Calculated properties

compound & symmetry & theory & net magnetization [μB/atom] \\
\hline
Fe2P2O7 & No. 12 & HSE & 0.73 \\
ReLiCl6 & No. 12 & HISS & 0.25 \\
AgAl5Ti2 & No. 38 & GGA-PBEsol & 0.01 \\
VCo & No. 221 & HSEsol & 1.00 \\